Co3Ir (space group P6_3/mmc) by DFT-r2SCAN -> zz component of the Co electric-field-gradient tensor in its principal axis system 0.76 ×10²¹ V/m², electric field gradient asymmetry η at the cobalt nucleus 0.10, size of the Co NMR quadrupolar coupling C_Q 7.74 MHz, highest NQR transition frequency for Co 1.66 MHz